Computed values

Within revPBE, bcc Ag is found to have a mean Fermi speed of 13.94 10⁵ m/s, an elastic stiffness c11 of 84.74 GPa, an elastic stiffness c12 of 88.23 GPa and an elastic stiffness c44 of 57.89 GPa.
Within GGA-PBEsol, HfTaReZn (F-43m) is found to have a mean Fermi speed of 2.957 10⁵ m/s.
AlGaNSb (R3m) was studied in r2SCAN+rVV10 (remark: doubtful), where its mean Fermi speed equals 9.526 10⁵ m/s.
Cu$_{2}$NiPt (R$\bar{3}$m) was studied in LAK, where its mean Fermi speed equals 4.814 10⁵ m/s.
Within PW91, ordered Ta$_{0.5}$Nb$_{0.5}$P (Pmm2) (remark: doubtful) is found to have a mean Fermi speed of 3.295 10⁵ m/s.
dhcp La (P63/mmc) (started as P63/mmc) was studied in GGA-PBEsol (remark: doubtful), where its mean Fermi speed equals 2.586 10⁵ m/s.
hcp Ge was studied in PBE+rVV10L (remark: doubtful), where its mean Fermi speed equals 13.19 10⁵ m/s.
LiIr (P-6m2) (+2.25% shear strain between [0001] and [11-20]) was studied in LDA (VWN) (remark: doubtful), where its mean Fermi speed equals 5.089 10⁵ m/s.
L12 Ni3Ge (Pm-3m) (on the lattice of Ni3Si) was studied in GGA-PBE, where its mean Fermi speed equals 1.646 10⁵ m/s, its highest spin magnetic moment among all atomic sites equals 0.000 μ_B, its unscreened plasma energy averaged over polarisation directions equals 1.823 eV and its directionally averaged resistivity–mean free path product equals 24.85 10⁻¹⁶ Ω m².
ordered Hf$_{0.5}$Ti$_{0.5}$Si (Cmmm) (at 5 GPa) was studied in r²SCAN (remark: doubtful), where its mean Fermi speed equals 4.500 10⁵ m/s.
ordered W$_{0.5}$Mo$_{0.5}$N (P3m1) (+3% biaxial strain in the (10-10) plane, other dimensions held) was studied in LDA (remark: doubtful: the k-mesh, or the interpolation on it, may be too coarse), where its mean Fermi speed equals 3.473 10⁵ m/s.
Within GGA-PBEsol, Pt2CuAl (P4/mmm) (+3.6% uniaxial strain along [001]) (remark: doubtful) is found to have a mean Fermi speed of 5.400 10⁵ m/s.
Heusler AlFe$_{2}$Mn (Fm$\bar{3}$m) was studied in LDA (remark: not the ground state), where its mean Fermi speed equals 1.061 10⁵ m/s and its highest spin magnetic moment among all atomic sites equals 2.018 μ_B.
AgCo (P$\bar{6}$m2) was studied in GGA-PBE, where its mean Fermi speed equals 3.372 10⁵ m/s, its spin polarization near E$_{F}$ equals -70.44 % and its highest spin magnetic moment among all atomic sites equals 1.831 μ_B.
Within GGA-PBE, BaSi (Cmcm) (+3% biaxial strain in the (001) plane, other dimensions held) (remark: doubtful) is found to have a mean Fermi speed of 3.067 10⁵ m/s.
δ′-NbN (P63/mmc) was studied in r²SCAN (remark: doubtful), where its mean Fermi speed equals 4.578 10⁵ m/s.
Within LDA, AuPt$_{3}$ (Pm$\bar{3}$m) (remark: doubtful) is found to have a mean Fermi speed of 3.739 10⁵ m/s.
AuCu3-type In$_{3}$Sc (Pm$\bar{3}$m) was studied in LDA (remark: doubtful), where its mean Fermi speed equals 5.801 10⁵ m/s.
AlCoRu (F$\bar{4}$3m) was studied in GGA-PBEsol, where its mean Fermi speed equals 2.416 10⁵ m/s, its highest spin magnetic moment among all atomic sites equals 1.525 μ_B, its unscreened plasma energy averaged over polarisation directions equals 2.676 eV and its directionally averaged resistivity–mean free path product equals 23.36 10⁻¹⁶ Ω m².
Measurements on CdSe (P63mc) find a shear modulus of 15.3 GPa and a Young's modulus of 50 GPa. CdSe (Fm-3m) was studied in LDA, where its mean Fermi speed equals 4.739 10⁵ m/s, its modulus of rigidity (Hill average) equals 33.84 GPa, its VRH Young's modulus equals 88.90 GPa, its elastic stiffness c11 equals 139.4 GPa, its elastic stiffness c12 equals 49.49 GPa and its elastic stiffness c44 equals 27.95 GPa.
AlInNSb (P3m1) (+1.5% shear strain between [11-20] and [1-100]) was studied in PBEsol+D3 (remark: doubtful), where its mean Fermi speed equals 3.998 10⁵ m/s.
AuIn$_{3}$ (C2/m) was studied in PW91 (remark: doubtful), where its mean Fermi speed equals 9.538 10⁵ m/s.
B2 AlIr was studied in GGA-PBE, where its mean Fermi speed equals 4.387 10⁵ m/s, its modulus of rigidity (Hill average) equals 94.50 GPa, its VRH Young's modulus equals 250.3 GPa, its elastic stiffness c11 equals 310.9 GPa, its elastic stiffness c44 equals 135.4 GPa and its polycrystalline Poisson's ratio ν (Hill average) equals 0.324.
Within GGA-PBE, CoO$_{2}$Pt (R$\bar{3}$m) (+2% uniaxial strain along [0001]) is found to have a mean Fermi speed of 5.543 10⁵ m/s.